Relaxed structures from a DFT study of Si on Ga's site at the P core of the 30° Shockley partial in GaP (F-43m)

They can include metastable forms and reference structures, such as a clean host or a free molecule. Learned potentials proposed many of the starting structures, and made any amorphous part.

The defect in the dipole's cell (Ga287P288Si, charge +1), relaxed in r2SCAN:
576
Lattice="20.6184 -18.908 0.9328 19.5518 18.908 -0.8187 0 0 15.4207" pbc="T T T"
P 12.017 9.041 -0.342
Ga 27.624 9.83 -0.277
P 16.524 5.876 -0.171
Ga 25.445 6.672 -0.197
P 18.737 9.025 -0.155
P 25.414 9.031 -0.201
Ga 14.261 9.823 -0.222
Ga 20.967 9.811 -0.15
P 14.288 12.187 -0.197
P 21.074 2.744 -0.065
Ga 16.626 3.522 -0.101
Ga 23.295 3.532 -0.091
P 23.225 5.889 -0.144
Ga 18.764 6.665 -0.141
P 20.969 12.172 -0.117
Ga 16.53 12.969 -0.125
Ga 23.19 12.957 -0.145
P 23.215 15.318 -0.073
Ga 21.193 0.388 0.045
P 16.594 15.33 -0.042
Ga 18.835 16.133 -0.018
P 12.511 -0.419 0.135
Si 14.594 0.391 0.053
Ga 25.83 -2.747 0.23
Ga 12.511 -2.828 0.278
P 28.168 -6.67 0.388
Ga 10.322 -6.059 0.449
P 30.427 -3.451 0.388
Ga 30.409 -5.837 0.481
P 10.355 -3.736 0.452
P 8.075 -6.733 0.569
Ga 5.866 -2.792 0.686
Ga 32.696 -2.703 0.826
P 5.928 -0.413 0.818
Ga 3.772 0.425 0.926
P 39.647 -0.407 1.059
Ga 37.442 0.395 1.118
P 32.87 -0.358 1.228
P 4.062 2.774 1.155
Ga 6.326 3.548 1.219
P 6.383 5.908 1.319
Ga 33.166 3.6 1.441
P 33.2 5.95 1.476
Ga 8.634 6.668 1.501
P 9.238 -0.602 1.608
P 10.981 2.703 1.625
P 30.954 2.883 1.608
Ga 28.761 6.726 1.609
P 28.743 9.074 1.63
Ga 10.894 9.859 1.559
P 13.17 5.874 1.651
P 26.561 5.9 1.723
Ga 15.404 6.676 1.744
P 15.387 9.035 1.718
Ga 24.303 9.812 1.735
P 24.407 2.746 1.841
Ga 13.205 3.515 1.758
Ga 26.619 3.538 1.776
P 19.887 5.89 1.795
Ga 22.114 6.673 1.784
P 22.081 9.03 1.773
Ga 17.624 9.819 1.77
P 17.638 12.18 1.804
P 24.297 12.17 1.764
Ga 19.869 12.968 1.821
P 28.887 -0.394 1.882
Ga 24.538 0.388 1.938
P 17.735 2.754 1.853
Ga 19.965 3.537 1.854
P 19.921 15.33 1.901
Ga 22.147 16.13 1.883
P 15.613 -0.366 1.968
P 22.322 -0.404 1.975
Ga 11.31 0.394 2.013
Ga 17.869 0.408 1.97
P 18.013 -16.144 2.121
Ga 20.234 -15.344 2.089
P 20.234 -3.544 2.109
Ga 15.766 -2.771 2.112
Ga 22.461 -2.761 2.11
P 20.295 -12.982 2.164
Ga 15.863 -12.186 2.221
Ga 22.525 -12.196 2.175
P 15.867 -9.827 2.245
P 22.548 -9.833 2.203
Ga 24.783 -9.051 2.246
Ga 18.087 -9.047 2.204
P 18.066 -6.685 2.189
P 24.777 -6.689 2.22
Ga 20.292 -5.905 2.172
P 13.569 -3.565 2.229
P 26.973 -3.536 2.199
Ga 29.207 -2.711 2.239
Ga 30.941 0.625 2.241
Ga 13.611 -5.934 2.264
Ga 27.014 -5.897 2.289
Ga 9.194 -2.892 2.308
P 29.279 -9.863 2.392
Ga 11.418 -9.08 2.37
P 11.403 -6.726 2.398
P 31.535 -6.67 2.443
Ga 6.959 -5.961 2.51
P 6.979 -3.607 2.56
Ga 7.221 0.396 2.632
Ga 33.787 -5.912 2.653
P 33.841 -3.551 2.735
Ga 36.106 -2.779 2.826
P 2.741 -0.407 2.857
Ga 0.54 0.404 2.915
P 36.341 -0.42 3.027
Ga 34.147 0.36 3.125
P 7.5 2.714 3.133
P 34.25 2.752 3.326
Ga 32.097 6.717 3.424
Ga 9.772 3.453 3.483
Ga 29.888 3.693 3.547
P 9.774 5.838 3.458
P 29.858 6.017 3.538
P 12.019 9.035 3.51
Ga 12.015 6.656 3.559
Ga 14.259 9.826 3.634
Ga 27.633 9.831 3.576
P 14.354 2.752 3.716
P 27.728 2.755 3.697
P 16.531 5.893 3.687
P 23.231 5.89 3.709
Ga 18.767 6.676 3.717
Ga 25.45 6.68 3.656
P 18.743 9.034 3.7
P 25.417 9.038 3.653
Ga 20.973 9.819 3.705
P 14.28 12.193 3.66
P 20.982 12.181 3.737
Ga 16.523 12.97 3.734
Ga 23.206 12.969 3.709
Ga 27.802 0.372 3.826
P 21.077 2.745 3.79
Ga 16.596 3.54 3.761
Ga 23.295 3.531 3.763
P 16.578 15.331 3.822
P 23.259 15.335 3.779
Ga 18.816 16.13 3.842
P 18.981 -0.399 3.901
P 25.603 -0.406 3.905
Ga 14.449 0.411 3.932
Ga 21.201 0.389 3.885
P 21.335 -16.137 4.011
Ga 23.571 -15.338 4.022
P 16.893 -3.53 4.048
Ga 19.113 -2.757 4.023
P 12.225 -0.419 4.045
Ga 16.904 -15.35 4.065
P 16.961 -12.984 4.133
P 23.64 -12.978 4.106
Ga 19.182 -12.195 4.1
P 19.197 -9.831 4.129
Ga 21.425 -9.048 4.127
P 21.409 -6.687 4.11
Ga 16.948 -5.9 4.111
Ga 23.642 -5.907 4.133
P 23.586 -3.548 4.061
Ga 12.434 -2.776 4.145
Ga 25.818 -2.756 4.093
Ga 25.88 -12.196 4.169
P 25.914 -9.83 4.187
Ga 14.758 -9.055 4.184
P 14.737 -6.697 4.176
P 28.171 -6.666 4.243
P 30.442 -3.447 4.239
P 12.546 -9.846 4.266
Ga 28.158 -9.043 4.293
Ga 10.259 -5.907 4.315
Ga 30.414 -5.834 4.333
P 10.22 -3.512 4.327
P 8.061 -6.721 4.425
Ga 5.936 -2.789 4.535
P 6.192 -0.421 4.63
Ga 32.733 -2.735 4.669
Ga 3.941 0.399 4.748
Ga 31.01 0.621 4.723
P 39.584 -0.408 4.93
Ga 37.382 0.398 5
P 4.09 2.761 5
P 33.061 -0.414 5.073
Ga 6.343 3.536 5.06
P 6.394 5.901 5.162
Ga 33.187 3.605 5.276
P 33.208 5.955 5.332
Ga 8.641 6.667 5.348
P 30.99 2.868 5.425
Ga 10.896 9.859 5.411
P 10.94 2.676 5.506
P 13.151 5.879 5.521
Ga 28.755 6.733 5.489
P 28.741 9.078 5.494
Ga 13.186 3.516 5.61
Ga 26.608 3.541 5.613
P 19.889 5.891 5.649
P 26.555 5.903 5.578
Ga 15.395 6.674 5.598
Ga 22.114 6.671 5.637
P 15.385 9.034 5.572
P 22.08 9.028 5.628
Ga 17.623 9.818 5.624
Ga 24.301 9.806 5.591
P 24.289 12.162 5.625
P 29.064 -0.343 5.728
P 24.399 2.746 5.697
P 17.731 2.751 5.698
Ga 19.957 3.535 5.706
P 17.641 12.178 5.655
Ga 19.872 12.969 5.672
P 19.927 15.331 5.746
Ga 22.152 16.136 5.722
P 15.667 -0.401 5.816
P 22.288 -0.405 5.841
Ga 17.872 0.398 5.812
Ga 24.497 0.386 5.816
Ga 20.223 -15.341 5.947
P 17.999 -16.141 5.979
P 20.29 -12.978 6.021
Ga 22.52 -12.188 6.032
P 18.059 -6.676 6.045
Ga 20.285 -5.901 6.03
P 13.573 -3.568 6.045
P 20.223 -3.541 5.967
Ga 15.773 -2.761 5.972
Ga 22.449 -2.761 5.968
Ga 15.868 -12.181 6.076
P 15.868 -9.824 6.105
P 22.548 -9.826 6.058
Ga 18.085 -9.039 6.06
Ga 24.785 -9.043 6.103
P 24.783 -6.679 6.076
Ga 13.613 -5.93 6.104
Ga 27.024 -5.884 6.144
P 26.994 -3.518 6.052
Ga 29.235 -2.68 6.088
Ga 11.164 0.371 6.053
P 29.281 -9.863 6.244
Ga 11.418 -9.084 6.193
P 11.405 -6.733 6.189
P 31.533 -6.669 6.299
Ga 6.95 -5.974 6.378
Ga 9.153 -2.889 6.376
Ga 33.783 -5.91 6.517
P 6.948 -3.625 6.455
P 33.829 -3.547 6.614
P 2.768 -0.4 6.649
Ga 36.09 -2.767 6.693
Ga 0.562 0.404 6.723
Ga 7.079 0.413 6.684
P 36.272 -0.403 6.924
Ga 34.06 0.419 7.047
P 7.459 2.74 7.011
P 9.151 -0.596 7.061
P 34.238 2.784 7.192
Ga 9.747 3.472 7.345
P 9.764 5.852 7.317
Ga 32.089 6.722 7.278
Ga 29.894 3.588 7.382
P 29.873 5.948 7.384
Ga 12.006 6.673 7.418
P 12.016 9.047 7.367
Ga 27.621 9.826 7.434
P 27.709 2.771 7.542
P 16.536 5.9 7.539
Ga 25.442 6.67 7.514
P 25.411 9.028 7.509
Ga 14.262 9.826 7.489
P 14.288 12.19 7.513
Ga 27.876 0.417 7.619
P 14.374 2.745 7.559
P 21.07 2.743 7.646
Ga 16.599 3.548 7.603
Ga 23.289 3.53 7.62
P 23.224 5.887 7.567
Ga 18.769 6.679 7.569
P 18.742 9.035 7.556
Ga 20.97 9.816 7.56
P 20.97 12.176 7.594
Ga 16.531 12.971 7.585
Ga 23.19 12.959 7.565
P 23.212 15.319 7.638
P 25.657 -0.394 7.73
P 16.595 15.331 7.668
Ga 18.836 16.133 7.693
P 12.469 -0.443 7.85
P 18.957 -0.397 7.774
Ga 14.619 0.402 7.762
Ga 21.175 0.386 7.756
P 21.341 -16.137 7.856
Ga 16.904 -15.346 7.927
Ga 23.578 -15.341 7.865
P 16.879 -3.537 7.914
P 23.591 -3.54 7.913
Ga 19.097 -2.754 7.883
Ga 25.825 -2.747 7.94
P 16.961 -12.981 7.991
P 23.643 -12.98 7.952
Ga 19.181 -12.19 7.958
Ga 25.885 -12.205 8.017
P 19.198 -9.825 7.984
P 25.916 -9.837 8.04
Ga 14.746 -9.052 8.04
Ga 21.426 -9.044 7.983
P 14.721 -6.691 8.032
P 21.411 -6.682 7.964
Ga 16.937 -5.9 7.973
Ga 23.644 -5.901 7.987
Ga 12.486 -2.811 7.987
P 12.526 -9.827 8.122
Ga 28.158 -9.047 8.146
P 28.168 -6.67 8.098
P 30.428 -3.452 8.099
Ga 10.313 -6.064 8.16
Ga 30.41 -5.839 8.191
P 10.343 -3.747 8.164
P 8.068 -6.74 8.28
Ga 5.861 -2.79 8.397
Ga 32.696 -2.704 8.537
P 5.906 -0.411 8.532
Ga 3.757 0.426 8.638
P 39.647 -0.407 8.77
Ga 37.442 0.395 8.828
P 32.871 -0.358 8.938
P 4.057 2.775 8.865
Ga 6.322 3.548 8.927
P 6.382 5.908 9.029
Ga 33.166 3.6 9.151
P 33.2 5.95 9.186
Ga 8.634 6.668 9.209
P 9.21 -0.603 9.325
P 10.982 2.7 9.332
P 30.954 2.883 9.318
Ga 28.76 6.725 9.32
P 28.742 9.072 9.341
Ga 10.895 9.858 9.272
Ga 13.205 3.539 9.437
P 13.162 5.896 9.37
P 26.559 5.899 9.433
Ga 15.402 6.683 9.45
P 15.388 9.041 9.429
Ga 24.302 9.81 9.446
Ga 26.617 3.536 9.487
P 19.886 5.89 9.504
Ga 22.112 6.672 9.494
P 22.081 9.03 9.484
Ga 17.625 9.823 9.481
P 17.639 12.183 9.515
P 24.295 12.168 9.475
Ga 19.87 12.97 9.532
P 28.886 -0.394 9.591
Ga 24.529 0.387 9.649
P 24.405 2.745 9.55
P 17.724 2.75 9.552
Ga 19.952 3.534 9.561
P 19.921 15.331 9.613
Ga 22.146 16.131 9.594
P 22.31 -0.403 9.688
Ga 11.296 0.379 9.696
Ga 17.857 0.398 9.703
P 18.012 -16.143 9.831
Ga 20.233 -15.343 9.799
P 20.226 -3.54 9.819
Ga 15.77 -2.757 9.844
Ga 22.454 -2.759 9.821
P 15.645 -0.397 9.757
P 20.295 -12.981 9.874
Ga 15.863 -12.184 9.931
Ga 22.525 -12.195 9.884
P 22.548 -9.832 9.912
Ga 18.084 -9.039 9.915
P 18.06 -6.675 9.902
P 24.776 -6.688 9.929
Ga 20.287 -5.9 9.884
P 13.569 -3.564 9.93
P 26.972 -3.536 9.908
Ga 29.206 -2.712 9.949
Ga 30.941 0.624 9.95
P 15.866 -9.826 9.955
Ga 24.783 -9.05 9.955
Ga 13.608 -5.927 9.972
Ga 27.014 -5.897 9.999
Ga 9.186 -2.893 10.014
P 29.279 -9.862 10.103
Ga 11.417 -9.081 10.08
P 11.402 -6.729 10.107
P 31.535 -6.67 10.155
Ga 6.956 -5.963 10.22
P 6.973 -3.61 10.271
Ga 7.211 0.392 10.338
Ga 33.788 -5.912 10.364
P 33.841 -3.551 10.446
Ga 36.106 -2.778 10.537
P 2.737 -0.407 10.572
Ga 0.537 0.404 10.628
P 36.342 -0.42 10.738
Ga 34.147 0.36 10.836
P 7.494 2.712 10.842
P 34.25 2.751 11.036
Ga 32.097 6.717 11.134
Ga 9.764 3.455 11.173
P 9.772 5.839 11.17
P 29.858 6.017 11.249
P 12.018 9.036 11.228
Ga 29.888 3.692 11.257
Ga 12.012 6.658 11.275
Ga 14.259 9.826 11.346
Ga 27.632 9.83 11.286
P 14.353 2.749 11.409
P 27.728 2.755 11.407
P 16.53 5.892 11.393
P 23.23 5.89 11.42
Ga 18.766 6.675 11.424
Ga 25.449 6.679 11.366
P 18.743 9.034 11.41
P 25.417 9.038 11.363
Ga 20.973 9.819 11.415
P 14.28 12.192 11.372
P 20.982 12.181 11.448
Ga 16.523 12.97 11.445
Ga 23.206 12.969 11.42
Ga 27.802 0.371 11.535
P 21.075 2.744 11.497
Ga 16.593 3.538 11.456
Ga 23.293 3.531 11.472
P 16.578 15.331 11.534
P 23.26 15.335 11.49
P 18.98 -0.4 11.633
P 25.603 -0.406 11.613
Ga 14.446 0.409 11.639
Ga 21.2 0.389 11.609
Ga 18.816 16.13 11.553
P 21.333 -16.137 11.721
Ga 23.569 -15.338 11.732
Ga 19.113 -2.758 11.741
P 12.223 -0.423 11.742
Ga 16.904 -15.35 11.775
P 16.961 -12.984 11.843
P 23.639 -12.978 11.816
Ga 19.182 -12.195 11.81
P 19.197 -9.831 11.837
Ga 21.425 -9.048 11.836
P 21.409 -6.687 11.818
Ga 16.946 -5.899 11.833
Ga 23.642 -5.908 11.843
P 16.891 -3.528 11.777
P 23.586 -3.549 11.77
Ga 12.433 -2.779 11.839
Ga 25.818 -2.756 11.803
Ga 25.879 -12.196 11.879
P 25.914 -9.83 11.897
Ga 14.758 -9.056 11.894
P 14.736 -6.697 11.884
P 30.442 -3.447 11.949
P 12.546 -9.847 11.976
Ga 28.157 -9.043 12.003
P 28.171 -6.666 11.953
Ga 10.258 -5.91 12.021
Ga 30.414 -5.834 12.044
P 10.22 -3.515 12.031
P 8.06 -6.722 12.135
Ga 5.937 -2.79 12.246
P 6.195 -0.422 12.343
Ga 32.733 -2.735 12.379
Ga 31.01 0.621 12.432
Ga 3.944 0.398 12.461
P 39.584 -0.408 12.643
Ga 37.382 0.397 12.713
P 4.09 2.761 12.711
P 33.061 -0.415 12.783
Ga 6.342 3.537 12.767
P 6.392 5.901 12.872
Ga 33.187 3.605 12.986
P 33.208 5.954 13.043
P 30.99 2.867 13.135
Ga 8.638 6.668 13.057
Ga 10.894 9.861 13.125
P 10.932 2.68 13.21
P 13.156 5.86 13.241
Ga 28.756 6.733 13.2
P 28.741 9.079 13.204
Ga 13.177 3.492 13.29
Ga 26.609 3.542 13.322
P 26.556 5.903 13.288
Ga 15.396 6.665 13.306
Ga 22.114 6.671 13.347
P 15.384 9.027 13.284
P 22.08 9.028 13.339
Ga 17.622 9.814 13.335
Ga 24.302 9.807 13.302
P 24.292 12.164 13.336
P 29.064 -0.343 13.437
P 24.4 2.746 13.406
P 17.734 2.752 13.401
Ga 19.965 3.535 13.414
P 19.887 5.889 13.358
P 17.64 12.175 13.366
Ga 19.871 12.967 13.382
Ga 22.153 16.135 13.434
Ga 17.882 0.408 13.546
Ga 24.506 0.387 13.527
P 19.927 15.329 13.457
P 15.63 -0.38 13.605
P 22.3 -0.407 13.553
P 17.999 -16.142 13.69
Ga 20.223 -15.342 13.658
P 20.29 -12.98 13.731
Ga 22.52 -12.189 13.742
Ga 20.29 -5.906 13.741
P 13.57 -3.573 13.748
P 20.231 -3.546 13.678
Ga 15.769 -2.778 13.705
Ga 22.456 -2.763 13.679
Ga 11.175 0.382 13.732
Ga 15.868 -12.183 13.786
P 15.868 -9.825 13.815
P 22.548 -9.827 13.768
Ga 18.087 -9.045 13.771
Ga 24.785 -9.044 13.813
P 18.064 -6.684 13.757
P 24.784 -6.68 13.785
Ga 13.614 -5.939 13.812
P 26.995 -3.519 13.761
Ga 29.235 -2.68 13.797
Ga 11.418 -9.085 13.903
P 11.406 -6.733 13.898
Ga 27.024 -5.885 13.853
P 29.28 -9.863 13.955
P 31.532 -6.668 14.011
Ga 6.953 -5.973 14.087
Ga 9.162 -2.891 14.078
Ga 33.783 -5.91 14.229
P 6.955 -3.623 14.165
P 33.828 -3.547 14.325
Ga 36.089 -2.767 14.404
P 2.772 -0.401 14.362
Ga 0.565 0.404 14.436
Ga 7.1 0.413 14.389
P 36.271 -0.404 14.636
P 7.462 2.742 14.72
P 9.184 -0.596 14.768
Ga 34.06 0.418 14.758
P 34.237 2.784 14.902
P 9.764 5.853 15.028
Ga 32.089 6.722 14.988
Ga 9.745 3.476 15.054
Ga 29.895 3.588 15.092
P 29.874 5.948 15.095
Ga 12.007 6.666 15.13
Ga 27.881 0.418 15.329
P 14.385 2.665 15.283
P 27.71 2.771 15.252
P 25.664 -0.394 15.441
P 18.973 -0.403 15.484
P 21.342 -16.138 15.567
Ga 16.904 -15.347 15.638
Ga 23.579 -15.341 15.576
P 16.892 -3.549 15.626
P 23.597 -3.543 15.623
Ga 19.112 -2.763 15.594
P 16.961 -12.982 15.701
P 23.642 -12.981 15.663
Ga 19.182 -12.194 15.668
Ga 25.885 -12.205 15.728
P 19.2 -9.831 15.694
Ga 21.428 -9.048 15.693
P 14.722 -6.693 15.743
P 21.415 -6.686 15.674
Ga 16.942 -5.916 15.685
Ga 23.648 -5.903 15.697
P 12.526 -9.827 15.832
P 25.915 -9.837 15.75
Ga 14.747 -9.056 15.75
Ga 28.157 -9.047 15.857
